r2SCAN+rVV10 run on AgTe5 [Cmcm, no. 63] finished: modulus of rigidity (G) = 13 GPa, elastic modulus = 36 GPa